Simulation summary

Q: What does vdW-DF3-opt1 give for a (11-20) slab of Sn2NiPd [P-3m1, #164] (8.0 Å thick layer)?
A: The calculated band gap is 0.0 eV.

Task: estimate the mBEEF result for a freestanding sheet of nickel monotelluride [R3m, #160] (2 ML).
Answer: calculated band gap 0.0 eV